Calculated properties

Within HSE06 with spin-orbit coupling, Zn3As2 [Pn-3m] is found to have a HSE06 band gap reduction due to spin-orbit coupling of 0.00 eV.

Within r2SCAN, Ti2VFe3C [I41/amd] is found to have a volumetric mass density of 6.30 g cm⁻³, an energy of cohesion of 5.43 eV atom⁻¹ and a density of states at the Fermi energy of 0.657 per eV per atom.

Th2AsON [Pmmn] was studied in r2SCAN, where its calculated direct band gap equals 1.04 eV and its calculated Eg (with SOC) equals 0.89 eV.

ScHf2Cl7 [P312] was studied in HSE06, where its calculated direct band gap equals 0.37 eV.

GdU2O6F [Aem2] was studied in r2SCAN (remark: the magnetic order is undecided), where its maximum on-site magnetic moment equals 6.88 Bohr magnetons, its saturation magnetization equals 0.85 T and its magnetic energy difference ΔE = E_other − EFM (lowest-energy other order) equals 1 meV per magnetic atom.

Within r2SCAN, EuAc3O4S2 [P3m1] (remark: the magnetic order is undecided) is found to have a net spin moment of 0.60 μ_B/atom.

Within r²SCAN+rVV10, Li2CrO2 [Immm] is found to have an E_form of -2.04 eV atom⁻¹.

Within r2SCAN, AgHf2IrTe4 [Fd-3m] is found to have an E_form of -0.50 eV atom⁻¹.